Calculated properties

Calculations on Pca2₁ ZrO2 with La on 3.12% and Nb on 3.12% of the cation sites (fully relaxed at zero stress, one Zr30LaNbO64 special quasirandom structure, uniform switching path that exchanges the polar and spacer layers) with PBEsol (remark: not checked against measurements) yield an end-point energy difference of the switching path (final minus initial) at fixed dopant arrangement of 0.3 meV per formula unit and a Ps along c (ΔP/2) of 53.3 μC/cm2.
Calculations on ZrO2 with molybdenum on 6.25% of its cation sites and charge-compensating vacancies on 3.12% of its cation sites, in the polar orthorhombic Pca2_1 phase (fully relaxed at zero stress, one Zr29Mo2O64 special quasirandom structure, uniform switching path that exchanges the polar and spacer layers) with LDA (remark: not checked against measurements) yield an end-point energy difference of the switching path (final minus initial) at fixed dopant arrangement of 7.9 meV per formula unit and a Ps along c (ΔP/2) of 59.6 μC/cm2.
With LDA, we obtain for polar orthorhombic (Pca21) HfO2 with Nb on 3.12% of the cation sites and N on 1.56% of the anion sites (fully relaxed at zero stress, one Hf31NbO63N special quasirandom structure, uniform switching path that exchanges the polar and spacer layers) (remark: not checked against measurements) an end-point energy difference of the switching path (final minus initial) at fixed dopant arrangement of 2.1 meV per formula unit and a Ps along c (ΔP/2) of 57.5 μC/cm2.
With r2SCAN+rVV10, we obtain for polar orthorhombic (Pca21) ZrO2 with Ga on 3.12% of the cation sites and F on 1.56% of the anion sites (fully relaxed at zero stress, one Zr31GaO63F special quasirandom structure, uniform switching path that exchanges the polar and spacer layers) (remark: not checked against measurements) an end-point energy difference of the switching path (final minus initial) at fixed dopant arrangement of 15.4 meV per formula unit and a Ps along c (ΔP/2) of 50.1 μC/cm2.
With PBEsol, we obtain for Y-substituted polar orthorhombic HfO2 with Y on 6.25% of cation sites and 1.56% of the O sites vacant to compensate it (fully relaxed at zero stress, one Hf30Y2O63 special quasirandom structure, uniform switching path that exchanges the polar and spacer layers) (remark: not checked against measurements) an end-point energy difference of the switching path (final minus initial) at fixed dopant arrangement of 16.7 meV per formula unit and a Ps along c (ΔP/2) of 49.2 μC/cm2.